Formula; Symmetry; Case; Method; Result
monoclinic Al2As3In; Cc, #9; -; r²SCAN+rVV10; bulk modulus K 71 GPa
Tl7Ru8O28; R-3m; neutral O vacancy; r2SCAN meta-GGA; net moment change per monovacancy (ΔM_vac) 0.08 μ_B
NaLi2Ge3SeS5; P-1; -; HSEsol; magnetic moment 0.00 μ_B/atom
In5Zr5Nb4N6; P3m1; -; r2SCAN meta-GGA; volume per atom 15.7 Å³ per atom
Sc8Ag4Ga3Sn; P4/mmm; -; r2SCAN meta-GGA; "density 5.84 g/cm³; signed distance to the hull of all other phases (positive above) 62 meV/atom; E_coh 3.94 eV atom⁻¹; total density of states (TDOS) at E_F 0.73 per eV per atom"
trigonal Na3C26(BH4)2; P3, #143; -; r²SCAN+rVV10; "interlayer slip barrier per unit area 0.01 meV/Å^2; energy barrier for interlayer sliding at the more resistant gap if two exist 0.01 meV/Å^2"
BiO2; Pna21; -; r²SCAN+rVV10; enthalpy of formation -1.17 eV atom⁻¹
Pd4Cd3Al; P4/mmm; -; r2SCAN meta-GGA; magnetic moment 0.00 μ_B/atom
Cu2Zn2Ge3I12; P-1; Ga on Ge's site; r²SCAN+rVV10, against HSE06's band edges; "defect donor level below the conduction band edge 1.67 eV; acceptor CTL w.r.t. VBM 1.05 eV; deepest defect level measured from the nearest band edge 1.05 eV"
rhombohedral BaPdPt2; R-3m, #166; -; DFT (PBEsol); bulk modulus K 132 GPa
monoclinic CdGaLiMgO4; Pc, #7; -; G0W0 with the Bethe-Salpeter equation (from r²SCAN); "calculated E_g^opt (G0W0+BSE) 4.22 eV; energy of the lowest-lying direct excitonic state at the G₀W₀+BSE level 4.24 eV; calculated exciton binding energy included in the optical gap 0.35 eV"
cubic Co4WZr(100); F-43m, #216; -; r2SCAN meta-GGA; surface energy γ 2.77 J m⁻²